DFT results

According to r2SCAN, a Zn atom (bonded to 4 O; 3.76 Å from the defect) at interstitial H (charge -1; as a hydroxyl; nearest metals Zn at 2.3 Å, In at 2.4 Å, Zn at 2.4 Å, Zn at 2.5 Å and Zn at 2.8 Å) in non-crystalline InGaZnO4 (remark: not checked against measurements; a learned potential made the glass; it may ionize in a larger cell; metals trap two of the electrons, and in HSE06 such forms are almost never as stable as charge +1; includes a lasting rearrangement of the glass; without the cell's charged background, about 0.2 eV higher per unit of positive charge; with the core hole its sign may differ) has an initial-state Zn 1s binding-energy shift (relative to its element's mean in the defect-free film) of 0.33 eV and an initial-state Zn 1s binding-energy shift (relative to the same atom without the defect) of 0.18 eV.